Computed values

Within rVV10, Hg3Sb2AsP3 in P31m is found to have an energy of formation of 0.10 eV/atom.

Cu3Te2 in P-3m1 was studied in r²SCAN, where its energy of formation equals 0.01 eV/atom.